Calculated properties

amorphous In-Zn oxide (In:Zn = 2:1), O atom (bonded to 3 In; 2.53 Å from the defect) at an O vacancy (charge 0; the missing O was bonded to 4 In; nearest metals In at 2.0 Å, In at 2.0 Å, In at 2.5 Å, In at 2.6 Å and In at 3.3 Å); HSE06 on r2SCAN geometries (remark: such values missed their lab check; a learned potential made the glass; it may ionize in a larger cell; includes a lasting rearrangement of the glass); oxygen-17 quadrupolar coupling C_Q: 5.22 MHz
amorphous InGaZnO4 (a-InGaZnO4), O atom (bonded to 3 In and 1 Ga; 3.32 Å from the defect) at an O vacancy holding one H (charge -1; as H on metal; the missing O was bonded to 3 In and 1 Zn; nearest metals In at 1.7 Å, Zn at 1.7 Å, In at 2.1 Å, In at 2.5 Å and Ga at 3.6 Å); DFT (r2SCAN) (remark: not checked against measurements; a learned potential made the glass; it may ionize in a larger cell; metals trap two of the electrons, and in HSE06 such forms are almost never as stable as charge +1; without the cell's charged background, about 0.2 eV higher per unit of positive charge; with the core hole its sign may differ); O 1s binding energy shift without final-state effects, relative to the O average in the defect-free film: 0.14 eV; O 1s BE shift (initial state only, same atom, defective minus pristine): -0.12 eV
clean (110) surface of tantalum, Cl atom (in BCl; bonded to B) of reacted BCl3 (split into BCl (on Ta) and 2 × Cl (on Ta)), coverage = 0.81/nm2; PBEsol ΔSCF on r2SCAN+rVV10 geometries (remark: not checked against measurements; other products may be lower); BE(Cl 2p3/2) + Φ(adsorbate-free surface) − BE(Cl 2p3/2, Cl bonded to B in BCl3 gas): -3.42 eV
TaSi2 [P6_222], C40 structure, uniaxial tension along [0001], all other stress components relaxed; DFT (r2SCAN) (remark: past the first instability in r2SCAN); spacing of the Si-Si neighbours stretched most by the load at 17.5% strain in tension: 2.883 Å; spacing of the Si-Si neighbours stretched most by the load at 20% strain in tension: 2.933 Å; spacing of the Si-Si neighbours stretched most by the load at 22.5% strain in tension: 2.983 Å; spacing of the Si-Si neighbours stretched most by the load at 25% strain in tension: 3.031 Å
aqueous equilibrium [TaO(OH)4(H2O)]⁻ + C3H6O3 ⇌ [Ta(C3H4O3)(OH)4]⁻ + 2 H2O, ligand, in any protonation state: L-lactate; PBE0-D3(BJ)/SMD//B3LYP-D4 with 12 explicit outer waters (remark: not checked against measurements, and ωB97M-V/SMD's mean absolute error on binding constants is 2.5 log units); log K at 25 °C: 11.5
gaseous RuH(hfac)(CO)2, name: dicarbonyl(hexafluoroacetylacetonato)hydridoruthenium; binary-encounter-Bethe (BEB) theory on G0W0 levels//ωB97X-D3(BJ) (remark: not checked against measurements); peak value of the total electron ionisation cross-section Q_ion: 29.6 Å²; incident electron energy at maximum ionization cross section: 100 eV
wurtzite AlN [P63mc], S on N's site next to Si on Al's site, charge +1, spin 1/2, about Cs symmetry, nucleus: Al with 4 N at 1.89 to 1.93 Å, 3.28 Å from the atom with the most spin; DD-PBE0 on HSE06 geometries (remark: the isotropic part lacks core polarization); isotropic ²⁷Al HFCC: 54.7 MHz; b(²⁷Al) = (A∥ − A_iso)/2: 2.60 MHz
H2O adsorbed on Ru(10-15) precovered with 0.6 cymene per nm², 1.69 nm² cell, cymene: p-cymene; r2SCAN+rVV10//rev-vdW-DF2 (remark: the same calculation in rev-vdW-DF2 missed its lab check on clean surfaces; the search may have missed a lower arrangement of the layer); E_ads (negative if bound): -0.93 eV
CH3* on hfac-precovered Rh(111) (1.3 hfac/nm²), 1.57 nm² cell, hfac: hexafluoroacetylacetonate; r2SCAN+rVV10//rev-vdW-DF2 (remark: the same calculation in rev-vdW-DF2 missed its lab check on clean surfaces; the slab's lower magnetic state isn't used; the clean surface's cell may differ in width); shift in adsorption energy vs. the clean surface (positive if weaker): -0.11 eV
pristine β-Si3N4(10-10), N atom (in C2H6N; bonded to 2 C, and to Si of the surface) of reacted Hf(NMe2)4 (split into C6H17HfN3 (on N and Si), H (on N) and C2H6N (on Si)), coverage = 0.76/nm2; PBEsol ΔSCF on r2SCAN+rVV10 geometries (remark: its lab check passed, but had no case like this; other products may be lower); binding energy Eb of the nitrogen 1s level with respect to the vacuum level of the surface without adsorbates (calibrated to one measured line): 404.78 eV; ΔBE(N 1s) vs. the substrate peak: 1.12 eV
amorphous ternary oxide containing indium and gallium in a mole ratio of 1 to 5, O atom (bonded to 2 In and 2 Ga; 2.54 Å from the defect) at interstitial H (charge +1; as a hydroxyl; nearest metals Ga at 2.3 Å, Ga at 2.5 Å, In at 2.8 Å, Ga at 2.8 Å and In at 3.3 Å); DFT (r2SCAN) (remark: such values missed their lab check; a learned potential made the glass; includes a lasting rearrangement of the glass); oxygen-17 quadrupolar coupling C_Q: 3.41 MHz; asymmetry parameter of the nuclear quadrupole interaction: 0.24
baddeleyite (ZrO2), nearest-neighbor Ca_Zr–Ge_Zr pair, lowest-energy configuration for each charge state; DFT (r2SCAN) (remark: the pair may not be bound; its two charges lie on unlike sites or axes; not checked against measurements); charge-state transition level (4-/2-) referenced to the VBM: 3.46 eV; ∂(ε(-2/-4) − E_VBM)/∂P: 47 meV/GPa; pressure coefficient of the depth of the (-2/-4) charge transition level below the conduction band edge: -46 meV/GPa
clean CaO(100) surface, ligand transfer O* + Hhfac → O-H* + hfac*, which hands hfac to a top Ca atom (originally bonded to 5 O), 1.37 nm² surface cell; HSE06-D3(BJ)//r2SCAN+rVV10 (remark: not checked against measurements); reaction energy relative to the separated reactants: -3.07 eV
amorphous In-Ga-Zn oxide (In:Ga:Zn = 1:1:2), O atom (neighbours Zn at 1.88 Å (which has 3 O), Zn at 1.93 Å (5 O), Zn at 1.94 Å (4 O); 3.32 Å from the defect) at an O vacancy (charge 0; the missing O was bonded to 2 In and 2 Zn; nearest metals Zn at 1.7 Å, In at 2.0 Å, In at 2.1 Å, Zn at 2.4 Å and In at 3.2 Å); LAK with a full core hole on r2SCAN geometries (remark: such values missed their lab check; a learned potential made the glass); O K-edge absorption onset shift relative to the same atom without the defect: -0.32 eV; O K-edge absorption centroid shift relative to the same atom without the defect: 0.27 eV
a bilayer of GaSe-type GaInS2 (S-In-Ga-S from the bottom) on SnSe2 in AbC CaaC stacking, sites lettered from the bottom, anions in capitals, strained to a common lattice; DFT (LDA) (remark: not checked against measurements); energy relative to AbC AbbA stacking: 71.59 meV per unit cell; vertical distance between the nearest atomic planes of adjacent layers: 3.644 Å; electrostatic potential jump from the vacuum below to the vacuum above: 323.4 mV
hydroxylated m-HfO2(-111) with terminal and bridging OH coverages of 2.3 and 2.3 nm⁻², Cl atom (bonded to Hf of the surface; accepting an H bond from O) of reacted SiMeCl3 (split into CH3Cl2Si (on Hf and O) and Cl (on Hf)), coverage = 0.76/nm2; PBEsol ΔSCF on r2SCAN+rVV10 geometries (remark: its lab check passed, but had no case like this; other products may be lower); binding energy Eb of the chlorine 2p3/2 level with respect to the vacuum level of the surface without adsorbates (calibrated to one measured line): 202.95 eV
amorphous In-Ga-Zn-O (In:Ga:Zn = 2:1:2), In atom (with a share of the trapped electrons; neighbours O at 2.06, 2.22, 2.22 and 2.25 Å; nearest metal In at 2.84 Å; 2.06 Å from the defect) at an O vacancy with one H 2.9 Å away (charge -1; as H on metal; the missing O was bonded to 2 Ga and 1 Zn; the metals nearest to the vacant site are In at 2.1 Å, In at 2.1 Å, Zn at 2.2 Å, Zn at 3.3 Å and Ga at 3.4 Å); HSE06 on r2SCAN geometries (remark: such values missed their lab check, which had only other elements; a learned potential made the glass; it may ionize in a larger cell; metals trap two of the electrons, and in HSE06 such forms are almost never as stable as charge +1; includes a lasting rearrangement of the glass); quadrupole coupling constant C_Q of ¹¹⁵In: -209 MHz; asymmetry parameter of the nuclear quadrupole interaction: 0.37
NaCl-type GaN with 12.5% Ca and 12.5% Ge substitution on the cation sublattice, relaxed lattice parameters and positions (zero stress), one Ga36Ca6Ge6N48 SQS, no configurational averaging; HSE06 on r2SCAN+rVV10 geometries (remark: this method missed its lab check); calculated bandgap energy (counting any defect levels): 2.2 eV
(101)-oriented alpha-cristobalite SiO2 with 4.9 Q3 Si-OH surface sites per nm², band of the Si-O stretch of OH bonded to Hf and Si (mixed with the torsion of OH bonded to Si; 2 modes per cell) at the reacting site before the step Hf-O-H* + HfCl4 → Hf-O-HfCl3* + HCl (earlier: HfCl4 binds at O-H and loses Cl as HCl, then H2O replaces the grafted group's Cl with OH, releasing HCl (three times)), cell area 1.6 nm²; rev-vdW-DF2 (remark: such values missed their lab check in r2SCAN+rVV10); intensity-weighted mean harmonic frequency: 821 cm-1
(111) face of bare nickel, ordered monolayer of the thiol C11H24OS (R-SH → RS* + ½ H2, R = 11-hydroxyundecyl), 3.85 × 10¹⁴ molecules/cm², 1 per cell; rev-vdW-DF2 (remark: this kind of calculation missed its lab check; such tilts were far too large); θ_tilt of the chains (vs surface normal): 52 °
excess Ag atom in non-crystalline Al3O3N, charge state +2, EF at midgap, averaged over the lowest-energy site of each cell; PBEsol on r2SCAN geometries (remark: not checked against measurements; a learned potential made the glass; charge or spin leaves the guest in some cells); heat of solution relative to bulk Ag: 3.10 eV; solution energy (atomic Ag reference): 0.01 eV
RuO4 adsorbed on Si(110), with one H on each top Si atom, coverage 0.80 per nm², intact; ωB97M-V//r2SCAN+rVV10 (remark: not checked against measurements; at best metastable, as a reacted form is lower in r2SCAN+rVV10; a bond of the surface opens); adsorption energy E_ads (negative = exothermic): -4.11 eV
single chlorine adatom on a bare InP(110) surface; r2SCAN+rVV10; distance to the closest In atom at the transition state for the easiest surface hop: 2.81 Å; adatom height at the transition state of the easiest hop, relative to the clean surface's outermost atom: 0.85 Å; Bader partial charge at the lowest-barrier hop's transition state: -0.67 e; absolute value of the Hirshfeld-projected spin moment on the adatom, easiest-hop TS: 0.08 μ_B
NbSi2 [P6_222], K_Nb center, Δμi ≤ 0 and vacancy E_f ≥ 0 as the only bounds on the rich limits, no limits from other compounds; PBEsol on r2SCAN geometries (remark: not checked against measurements); solution energy of K under Nb-rich conditions, relative to bulk K: 6.93 eV; solution energy of K under Si-rich conditions, relative to bulk K: 4.95 eV
CsCl-structure RhAl(110) / 7-plane N-terminated rock-salt TaN(111) / CsCl-structure RhAl(110), bottom layer first, near-coincidence cell with 8, 12 and 8 surface unit cells, strain no more than 2.9%, twist angles between neighbouring crystals' close-packed directions θ1 = 7°, θ2 = 7°; DFT (PBEsol) (remark: the same calculation in r2SCAN missed its lab check; an idealized interface; a layer is distorted or partly rebuilt; this functional has a lower form; counted to the lower form of the bare face); work of adhesion between the lower RhAl and the TaN: 1.17 J/m^2; work of adhesion at the upper TaN/RhAl interface: 1.16 J/m^2
wurtzite Al0.75Sc0.25N with Mg on 2.08% of the cation sites and Si on 2.08% of the cation sites, stress-free, one quasi-random Al34Sc12SiMgN48 cell, uniform polarization reversal through the layered hexagonal structure; r2SCAN+rVV10; mean anion displacement between the two polarization states, relative to the cations: 1.099 Å; path-averaged effective charge of an anion: -3.00 e
surface reaction SiH2Cl2_ad → SiH2Cl_ad + Cl_ad on Si-terminated NiSi2(111) in the presence of 15.6 coadsorbed Ni per nm², surface cell area 1.15 nm²; rev-vdW-DF2 (remark: not checked against measurements; an adsorbed state may be short-lived; it may split as it lands); reaction energy for separately adsorbed reactants and products: -0.14 eV
SiClI2* → SiI2* + Cl* on the Mo/Si-terminated (110) surface of tetragonal MoSi2; RPBE//rev-vdW-DF2; forward barrier Ea,fwd, referenced to the adsorbed reactant: 0.49 eV
Al3Ni2 [P-3m1], vacancy-assisted Na migration, occupying the Al lattice site, associated with a missing Al atom; optB86b-vdW on r2SCAN geometries (remark: not checked against measurements; an upper bound; activation energies built on it missed their lab check); activation energy for migration within the (001) plane: 1.85 eV; upper bound on the migration barrier for three-dimensional diffusion: 2.16 eV; energy of the highest solute–vacancy exchange transition state above the lowest-energy solute–vacancy pair: 1.50 eV
SiGe (F-43m) with Cd on 6.25% of the Ge sites (1.5×10²¹ cm⁻³), ordered alloy, periodic array of neutral dopants, at the undoped r2SCAN lattice, no spin-orbit coupling; LAK on r2SCAN geometries (remark: not checked against measurements); root-mean-square matrix element for hole scattering by dopants, multiplied by the cell volume, at wavevector transfer 0.80 Å⁻¹ and 0.36 eV from the band edge: 230 eV Å³
bixbyite Sc2O3, W_i center, in the lowest-energy configuration along its migration path; DFT (PBEsol) (remark: the supercell may bias an open shell's anisotropy; not checked against measurements); lowest principal value of the force dipole tensor at defect charge q = +2, Fermi level at the top of the valence band (positive when it dilates the crystal): 13.6 eV; median eigenvalue of Pij for q = +2 and EF = Ev (positive = lattice expansion): 16.3 eV; elastic dipole tensor, max. principal value (q = +2, EF at VBM, > 0 for expansion): 16.6 eV
pre-reactive complex for gas-phase ligand exchange between MoBr4 and SiH3N(CH3)2 to give Mo(N(CH3)2)Br3 and SiH3Br, on the triplet surface; PW6B95-D3(BJ)//ωB97X-D3(BJ) (remark: not checked against measurements); ΔH(298 K) relative to separated reactants: -73.4 kJ mol⁻¹